Computed values

Formula; Case; Method; Remark; Result
amorphous HfO₂ film surface with an areal OH density of 6.7/nm²; "reaction Hf(NO3)4 → Hf(NO3)3* + NO3* at a full inhibitor layer of aniline (bound by aniline + OH* → C6H6N* + H2O; 4.2 per nm²), A = 1.19 nm², P = 10 Pa"; transition-state theory on optB88-vdW//r2SCAN+rVV10; "not checked against measurements; a higher saddle may lie on the way; from a constrained structure, not a true saddle; one patch of a glass that a learned potential made; with estimated vibrations"; log10 of the rate constant of the reaction from the adsorbed state in s⁻¹ (250 °C) -13.8
clean (100) facet of Cu; reaction Ru(tmm)(CO)3 → Ru(tmm)(CO)2* + CO* (Ru(tmm)(CO)3 = tricarbonyl(trimethylenemethane)ruthenium), A = 1.01 nm², P = 10 Pa; transition-state theory on rev-vdW-DF2//r2SCAN+rVV10; "this method missed its lab check on sticking probabilities; a higher saddle may lie on the way; the adsorbed molecule has a nearly broken bond"; "Arrhenius activation energy of the reaction from the adsorbed state (250 °C) 0.85 eV; log10 of the rate constant of the reaction from the adsorbed state in s⁻¹ (250 °C) 4.5; log10 of the forward rate per site in s⁻¹, ignoring the reverse reaction (250 °C) 3.8"
amorphous SiO2 with 4.1 OH per nm²; "reaction [C8H17O3P]H* + HfCp(NMe2)3 → [C8H17O3P]Hf(C5H5)(NMe2)2* + HNMe2 (HfCp(NMe2)3 = (cyclopentadienyl)tris(dimethylamido)hafnium) at a full inhibitor layer of octylphosphonic acid (bound by OctPO3H2 + OH* → PC8H18O3* + H2O; 4.1 per nm²), less one molecule per cell,, 1.45 nm² cell"; r2SCAN+rVV10; "not checked against measurements; one patch of a glass that a learned potential made; the reference layer relaxed to a lower form; the slab has a lower form"; reaction energy (from the separated reactants to the separated products) -0.85 eV
bare TiN(100) surface; full inhibitor layer of p-toluidine (bound by toluidine → C7H8N* + ½ H2), 1.78 nm² supercell, coverage of 5.6 molecules/nm²; r2SCAN+rVV10; -; "mean length of the N-Ti bonds to the surface 1.96 Å; mean Bader charge of a molecule's largest adsorbed fragment -0.50 e; change in the cell's dipole moment from the uninhibited surface (positive if its positive end points outward) -0.79 e Å"
bare W(110); "bis(acetylacetonato)dioxomolybdenum adsorbed on a full inhibitor layer of bis(dimethylamino)dimethylsilane (bound by SiMe2(NMe2)2 → SiC4H12N* + C2H6N*; 1.3 per nm²), less one molecule per cell,, 1.48 nm² cell, gas at 10 Pa"; transition-state theory on rev-vdW-DF2//r2SCAN+rVV10; "not checked against measurements; with estimated vibrations"; log10 of the equilibrium fractional coverage by the intact molecule, ignoring reactions (250 °C) 0.0
clean (0001) facet of Ru; "reaction [C8H18O3P]H* + Hf(NMe2)4 → [C8H18O3P]Hf(NMe2)3* + HNMe2 (Hf(NMe2)4 = tetrakis(dimethylamido)hafnium) at a full inhibitor layer of octylphosphonic acid (bound by OctPO3H2 → PC8H18O3* + ½ H2; 5.7 per nm²), simulation cell cross-section 1.57 nm²"; r2SCAN+rVV10; "not checked against measurements; a lower path may exist; an inhibitor lifts off the surface, over an unknown barrier; from a constrained structure, not a true saddle"; "transition-state energy (relative to the separated reactants) 8.79 eV; activation barrier (from the adsorbed state) 9.35 eV"